{"formula": "NbIrB3", "sg": "Cmcm", "xc": "DFT (r2SCAN)", "states at the Fermi level [per eV per atom]": 0.25}
{"formula": "platinum indium germanide Pt3In2Ge", "sg": "#63", "xc": "DFT (r2SCAN)", "states at Fermi level with spin-orbit coupling [per eV per atom]": 0.33}
{"formula": "Ta4OTe9I4", "sg": "#15", "xc": "hybrid DFT (HSE06)", "calculated least direct gap [eV]": 1.10, "calculated band gap with spin-orbit coupling [eV]": 1.07, "calculated least direct gap with spin-orbit coupling [eV]": 1.08}
{"formula": "Ba2AsBr", "sg": "#166", "xc": "r2SCAN+rVV10", "energy of formation [eV per atom]": -1.89}
{"formula": "aluminum chromium chloride Al2CrCl8", "sg": "#29", "xc": "hybrid DFT (HSE06)", "calculated band gap [eV]": 3.49}
{"formula": "lanthanum sulfochloride", "sg": "#129", "xc": "r2SCAN+rVV10", "band centre from the valence band top (filled shells, Cl 3p) [eV]": -3.22}
{"formula": "iron scandium tin oxide Fe2ScSnO6", "sg": "#1", "xc": "r2SCAN+U", "electrons per atom (filled shells, Sn 5p)": 0.9, "band centre from the valence band top (filled shells, Sn 5p) [eV]": -5.54, "electrons per atom (filled shells, O 2p)": 5.1, "band centre from the valence band top (filled shells, O 2p) [eV]": -4.03}
{"formula": "AgSeS2O8", "sg": "#12", "xc": "r2SCAN+rVV10 shifted to the HSE06 gap", "refractive index at long wavelengths": 2.02, "electronic permittivity": 4.06, "refractive index at 589 nm": 2.22, "birefringence at long wavelengths": 0.251, "birefringence at 589 nm": 0.545, "onset of direct absorption at 1 per μm [eV]": 1.88}
{"formula": "titanium digermanide", "sg": "#63", "xc": "DFT (r2SCAN)", "interband ε2 (3 eV)": 24, "interband ε2 (5 eV)": 16}
{"formula": "thallium tungsten bromide Tl2WBr6", "sg": "#87", "xc": "r2SCAN+U+rVV10 shifted to the HSE06 gap", "refractive index at 589 nm (across c)": 3.14, "refractive index at 589 nm (along c)": 2.36}
{"formula": "intermetallic La2Cu3AgSn4", "sg": "#115", "xc": "DFT (r2SCAN)", "nearest neighbours (Cu–Sn) [Å]": 2.54, "nearest neighbours (Ag–Sn) [Å]": 2.70, "nearest neighbours (La–Sn) [Å]": 3.43}
{"formula": "intermetallic V6PdSn", "sg": "#200", "xc": "DFT (r2SCAN)", "states at the Fermi level per eV per atom of its element (V 3d)": 1.31, "states at the Fermi level per eV per atom of its element (Pd 4d)": 0.46, "states at the Fermi level per eV per atom of its element (Sn 5s)": 0.020, "states at the Fermi level per eV per atom of its element (Sn 5p)": 0.21}